With r2SCAN, we obtain for a (10-10) slab of TaNbC2 [R-3m] (d_slab = 4.5 Å) a work function of 4.44 eV.

With PBEsol, we obtain for a (11-20) slab of Ce2NAs [R-3m] (d_slab = 5.6 Å) (remark: doubtful) a density of states within about 0.2 eV of the Fermi level of 3.006 states/eV per atom.

With revTPSS, we obtain for a nanosheet of alpha-PtO2 [P-3m1] (4-layer) a theoretical smallest direct gap of 2.098 eV.

Calculations on the Ag_i× defect in Ag3Sb [Pmmn] (32-site supercell, μ_Ag at the Ag-rich limit) with revPBE+D3(BJ) (remark: doubtful: it includes the strain energy of another functional's geometry) yield a formation energy of 1.45 eV.